Simulation summary

Crystal	Case	Method	Remark	Solution energy (taking up bixbyite Sc2O3 and giving off monoclinic HfO2) [eV per Sc]
vacuum-separated HfO2 (001) slab containing 6 cation planes and constructed from the non-centrosymmetric orthorhombic structure (space group Pca2_1)	polarization along c, 1×2 surface cell, positive and negative polar surfaces bearing 2 OH⁻ and 2 H⁺ respectively, Sc-doped (2 on Hf sites, with 1 O vacancy, per 52 Å² cell), dopants in the surface cation layer on the positive side	one-shot HSE06 on r²SCAN+rVV10 orbitals and geometries	not checked against measurements	0.033